DFT results

Rb8HBr3Cl4 in R-3m, no. 166 was studied in r2SCAN+SOC, where its VB spin splitting equals 0.00 meV, its k-linear spin-splitting coefficient of the valence band equals 0.00 eV Å, its spin splitting of the conduction band equals 0.00 meV and its CB spin-splitting coefficient α equals 0.00 eV Å. Within DFT (r2SCAN), Sc4TiAl3 intermetallic in P4/mmm, no. 123 is found to have a bulk elastic modulus of 80 GPa.